Crystal & Case & Method & Remark & SD (1σ) of the shift in O K-edge XANES centroid energy over 29 sites [eV] & Change in centroid energy of an atom's O K-edge absorption on introducing the defect, averaged over the 8 sites with a first coordination shell of 2 In and 1 Zn [eV] & O K-edge XAS centroid shift versus the same atom in the defect-free cell, averaged over 3 sites with 3 In neighbours [eV] & per-atom defect-induced shift of the O K-edge centroid, averaged over the 5 O sites coordinated by 1 In, 1 Ga and 1 Zn [eV] & Change in centroid energy of an atom's O K-edge absorption on introducing the defect, averaged over the 5 sites with a first coordination shell of 1 In and 2 Zn [eV] & O K-edge XAS centroid shift versus the same atom in the defect-free cell, averaged over 5 sites with 3 Zn neighbours [eV] \\
\hline
amorphous 2:1:3 indium-gallium-zinc oxide & hydroxyl's O at interstitial H (charge +1) & r²SCAN with a full core hole & such values missed their lab check; a learned potential made the glass; some sites include a lasting rearrangement of the glass & 0.24 & 1.00 & 1.10 & 0.81 & 1.14 & 0.90 \\